Simulation summary

- C on O's site in a stack of amorphous Al2O3 between W(110) electrodes with 6.2 more O per nm², 1.2 Å from the electrode's outer plane at interface 1, at a site bonded to 1 Al + 3 W, 8.8×10¹³ per cm²: LAK (remark: one site in one model; only its sign was checked against measurements) shift of the electron barrier (positive if the effective work function rises) 0.22 eV
- oxygen interstitial in an amorphous ZrO<sub>2</sub> capacitor stack with Pt(111) electrodes, 3.7 Å deep in the electrode from interface 1, areal density 9.9×10¹³ cm⁻²: HSE06 (remark: one site in one model; run without spin; only its sign was checked against measurements) shift of the electron barrier (positive if the effective work function rises) -0.11 eV
- O on N's site in a stack of monoclinic HfO2(010) between TiN(001) electrodes with 3.7 more O per nm², 4.2 Å inside the electrode from interface 1, at a site bonded to 6 Ti, 9.4×10¹³ per cm²: PBEsol (remark: one site in one model; only its sign was checked against measurements) shift of the electron barrier (positive if the effective work function rises) 0.03 eV
- F on O's site in a stack of amorphous SiO<sub>2</sub> between TiN(001) electrodes with 1.7 more O per nm², d = 2.0 Å from the electrode's outermost plane, interface 1, 2 Si + 1 Ti coordination, 8.6×10¹³ cm^-2: LAK (remark: one site in one model; only its sign was checked against measurements) shift of the electron barrier (positive if the effective work function rises) 0.14 eV
- substitutional Si_Hf in a W(110)/m-HfO<sub>2</sub>(010)/W(110) stack with 5.6 excess O atoms per nm², interface 1, 2.0 Å from the electrode's outer plane, site bound to 6 O, 9.4×10¹³ /cm²: LAK (remark: one site in one model; includes another atom's leaving its site; includes a wider rearrangement of the stack; another form of the defect shifts it differently; only its sign was checked against measurements) shift of the electron barrier (positive if the effective work function rises) 0.30 eV
- an O vacancy in a stack of amorphous HfO2 between Pt(111) electrodes, 2.1 Å from the electrode's outer plane at interface 2, at a site bonded to 2 Hf + 1 Pt, 9.9×10¹³ per cm²: PBEsol (remark: one site in one model; only its sign was checked against measurements) shift of the electron barrier (positive if the effective work function rises) 0.02 eV
- Ti vacancy in a stack of amorphous HfO2 and amorphous SiO2 between TiN(001) electrodes with 1.7 more O per nm², in the electrode's outer plane at interface 1 (with the amorphous HfO2), at a site bonded to 5 N + 1 O, 8.6×10¹³ per cm²: PBEsol (remark: one site in one model; only its sign was checked against measurements) shift of the electron barrier (positive if the effective work function rises) 0.26 eV
- interstitial C in a stack of monoclinic ZrO<sub>2</sub>(010) between TiN(001) electrodes with 5.5 extra O per nm², interface 1, 1.3 Å from the electrode's surface plane, 9.2×10¹³ /cm²: r2SCAN (remark: one site in one model; another form of the defect shifts it differently; only its sign was checked against measurements) shift of the electron barrier (positive if the effective work function rises) -0.24 eV